DFT results

Formula	Symmetry	Method	D(E) averaged from about 0.2 eV below to about 0.2 eV above E_F [states/eV per atom]
PdNiSi	P3m1	LDA (VWN)	0.490